Simulation summary

Q: What does DFT-HSE06 give for Se8TeO3 [C2] (remark: doubtful)?
A: The absorption edge at α = 10 μm⁻¹ is 2.009 eV.

Task: estimate the DFT-PBEsol result for spinel Yb2MnSe4 (remark: doubtful).
Answer: density of electronic states g(E) within roughly 0.4 eV on either side of the Fermi level 2.455 states/eV per atom and spin polarisation in the vicinity of the Fermi level 65.43 %